Calculated properties

Compound & Symmetry & Functional & Mean atoms-in-molecules (AIM) basin volume for Ca [Å^3] & Mean atoms-in-molecules (AIM) basin volume for La [Å^3] & Mean atoms-in-molecules (AIM) basin volume for Cu [Å^3] \\
\hline
CaLaCu₁₀ & Pmmm & r²SCAN & 13.2 & 20.8 & 14.7 \\